DFT results

Sr2BiSbO6 (R-3), pressure: 12 GPa by r2SCAN meta-GGA -> average electron effective mass 0.81 m0